Simulation summary

Compound; Space group; Case; Theory; Remark; Result
alpha-aluminum oxide; -; silicon at the aluminum position next to zinc at the aluminum position (Si_Al–Zn_Al), -1 charge state, S = 1/2, symmetry close to C1; HSE06; this charge is never the stable one; "sum of Al atomic spin populations 0.03 electrons; sum of O atomic spin populations 0.46 electrons; sum of Si atomic spin populations 0.51 electrons; sum of Zn atomic spin populations 0.00 electrons"
wurtzite AlN; P63mc; Li on Al's site, charge +1, spin 3/2, about C3v symmetry; PBEsol on HSE06 geometries; -; "sum of Al atomic spin populations 0.06 electrons; sum of Li atomic spin populations 0.10 electrons; sum of N atomic spin populations 2.84 electrons"